BaMnRhP2 [I-4m2, No. 119]
functional: MACE-MPA-0 (machine-learned potential)
remark: without LO-TO splitting
maximum zone-center phonon frequency (no LO-TO splitting): 305 cm^-1

Ta6Ir5Ru3Al2 [I4mm, No. 107]
functional: PET-OMat-S (machine-learned potential)
heat of formation: -0.6 eV/atom